Cl-transfer step from adsorbed BHCl to the Rh(111) surface, BHCl* → BH* + Cl* | harmonic transition-state theory on RPBE//rev-vdW-DF2 | base-10 logarithm of the forward reaction rate constant in s⁻¹ at 200 °C 11.0 | base-10 logarithm of the forward reaction rate constant in s⁻¹ at 300 °C 11.3 | base-10 logarithm of the forward reaction rate constant in s⁻¹ at 400 °C 11.5 | log10 of the backward rate constant in site⁻¹ s⁻¹ at 300 °C and unit coverages 5.6
InP, zinc-for-indium substitution | HSE06 + a hydrogenic model with r2SCAN's band mass (remark: not checked against measurements) | (0/-1) charge transition level above the VBM 0.04 eV | (0/-1) charge transition level below the CBM 1.37 eV; vs measured: InP (F-43m): defect level above the valence band = 47.3 meV, or 0.0473 eV (for Zn, acceptor, In site, free-to-bound luminescence), defect level above the valence band = 46.4 meV (for Zn, acceptor, In site)
zinc-blende SiGe (space group F-43m, #216), carbon interstitial defect, an ordered alloy, charge -1, spin 1/2, about Cs symmetry, nucleus: Ge with 4 Si at 2.42 to 2.51 Å, 3.45 Å from the atom with the most spin | HSE06 hybrid DFT (remark: the isotropic part lacks core polarization) | smallest-magnitude principal value of the ⁷³Ge hyperfine tensor -35.1 MHz | germanium-73 hyperfine tensor eigenvalue with the middle absolute value -37.6 MHz | largest-magnitude principal value of the ⁷³Ge hyperfine tensor -38.9 MHz
5-atom Al cluster on H-passivated Si(111) with one H per surface Si atom, lowest in energy among the flat-lying isomers | r2SCAN+rVV10 | r_min(Al-Al) within the cluster 2.47 Å | nearest-neighbor distance to a surface H atom 2.11 Å | Hirshfeld-partitioned net spin moment on the supported cluster 0.8 Bohr magnetons | energy to detach the cluster from the support with its shape held frozen (positive if bound) 0.55 eV
the gas-phase dissociative ionization e⁻ + GeH2(OH) → GeH2⁺ (as loosely held pieces) + OH + 2 e⁻ | PBE0-D3(BJ)//ωB97X-D3(BJ) (remark: not checked against measurements) | thermochemical threshold at 0 K 11.96 eV
a-InGaZnO4 (low density, 5.24 g/cc), Ga atom (bonded to 4 O; 3.60 Å from the defect) at interstitial H (charge -1; as H on metal; nearest metals Zn at 1.6 Å, Zn at 1.7 Å, In at 3.3 Å, Zn at 3.4 Å and Zn at 3.4 Å) | r2SCAN meta-GGA (remark: not checked against measurements; a learned potential made the glass; usually not the lowest form at this charge; without the cell's charged background, about 0.2 eV higher per unit of positive charge; with the core hole its sign may differ) | Ga 1s BE shift (initial state only) vs. mean Ga BE of the defect-free film 0.19 eV | initial-state ΔBE(Ga 1s) vs. the same atom without the defect -0.03 eV
GaAs, yttrium-for-gallium substitution | HSE06 hybrid DFT | only thermodynamically stable charge state 0.00 e
dissociation of Al(CH3CH(CH2)CH3)2(Me-amd)* into Al(CH3CH(CH2)CH3)(Me-amd)* and CH3CH(CH2)CH3* on Al/Co-terminated CoAl(110), Me-amd: N,N'-dimethylacetamidinate | optB88-vdW//rev-vdW-DF2 (remark: this method puts whole depositions too far uphill; the program warned about an electronic state) | reaction energy E_rxn, non-interacting separate adsorbates -0.40 eV
reaction Al(C2H5)2(EtCp)* → Al(C2H5)2* + (EtCp)* on Al/Ir-terminated IrAl(110) | harmonic transition-state theory on RPBE//rev-vdW-DF2 | base-10 logarithm of the forward reaction rate constant in s⁻¹ at 200 °C 6.3 | base-10 logarithm of the forward reaction rate constant in s⁻¹ at 300 °C 7.5 | base-10 logarithm of the forward reaction rate constant in s⁻¹ at 400 °C 8.4 | log10 of the backward rate constant in site⁻¹ s⁻¹ at 300 °C and unit coverages 4.4 | log10 of the fraction of gas-phase collisions with the surface that lead to reaction at 300 °C -6.1
MoCl2⁺ + NH2 + 2e⁻ channel in electron ionization of gas-phase MoCl2(NH2) | r2SCAN-D4//ωB97X-D3(BJ) (remark: not checked against measurements) | thermochemical threshold at 0 K 12.10 eV
2H-WS2 (space group P63/mmc, #194), chromium interstitial defect | r2SCAN+rVV10 with HSE06 band edges (remark: a lower state may be missing; a further charge may be stable; a charge may not be stable) | highest stable charge state 2 e
bare AlN (10-10) substrate, surface Al atom (bonded to 3 N, and to N of the adsorbate; level with the adsorbate-free surface's top heavy atom) beside intact adsorbed pyridine, adsorbed at an areal density of 1.08/nm² | PBEsol ΔSCF on r2SCAN+rVV10 geometries (remark: its lab check passed, but had no case like this; its calibration, in a metal, may not carry over) | Al 2p3/2 XPS peak position on a binding-energy scale zeroed at the adsorbate-free surface's vacuum level and calibrated with one measured line 77.87 eV
aqueous oxidation of the Si-Si bond of SiF-Si at a corner of a ten-atom cage cut from silicon and capped with H, as on a (111) face (a cluster model of silicon) by peracetic acid, multistep oxidation in 1 M etchant with 3 extra explicit solvent waters | ωB97M-V/SMD//B3LYP-D4 (remark: this method missed its lab check) | complexation free energy at 25 °C (reactant complex minus separated reactants) 22.3 kJ mol⁻¹ | ΔG(separated reactants → intermediate adduct) at 25 °C 68.9 kJ mol⁻¹ | ΔG(TS2) vs. separated reactants (Si–O formation, Si–Si and O–O scission, H transfer, 25 °C) 85.5 kJ mol⁻¹ | relative Gibbs energy of the post-reaction complex (25 °C, separated reactants as zero) -478.9 kJ mol⁻¹
Lu-doped wurtzite Al0.83Sc0.17N with Lu on 8.33% of cation sites, fully relaxed Al36Sc8Lu4N48 supercell, one special quasi-random structure | r2SCAN+rVV10 | effective coordination number (ECN) of N 3.8 | mean N bond length 1.935 Å
clean copper (100) surface, ordered monolayer of the thiol C4H10S (R-SH → RS* + ½ H2, R = butyl) | rev-vdW-DF2 (remark: this kind of calculation missed its lab check; without the metal adatoms that real thiolates bind) | energetically most favorable coverage on a per-molecule basis (out of 3.94, 4.51 and 5.26) 3.94 molecules/nm²
Mn substituting for Al at the (101)[010] symmetric tilt grain boundary in θ-CuAl2, 4.34 solute atoms per nm² | r2SCAN + Landauer transport (remark: this method missed its lab check on pure metals' clean boundaries; a lower structure of the clean boundary exists; what a magnetic solute adds depends strongly on the functional; may not be converged) | RA_↑ 1.66 fΩ m² | specific resistance of the spin-down channel 2.14 fΩ m²